Calculated properties

| Compound | Space group | Functional | Drude plasma frequency [eV] | RMS Fermi velocity [×10⁵ m/s] | ρ0λ product [×10⁻¹⁶ Ω m²] | Smallest principal plasma frequency [eV] | ωp,max [eV] | Product of resistivity and electron mean free path along the most favourable axis [×10⁻¹⁶ Ω m²] |
|---|---|---|---|---|---|---|---|---|
| Ca2Zn4Ga3Si | P-4m2 | r2SCAN | 5.44 | 8.00 | 14.0 | 4.14 | 5.98 | 12.0 |
| orthorhombic VIr6Al5 | Immm, orthorhombic | r2SCAN | 2.56 | 4.75 | 39.8 | 2.21 | 3.03 | 30.3 |